Na2KSbS4 (space group I-42m) | SevenNet-l3i5 (machine-learned potential) (remark: doubtful: the cell and its end members may not have kept one structure) | ΔE_mix vs. I-43m Na3SbS4 and I-43m K3SbS4 -1.815 meV atom⁻¹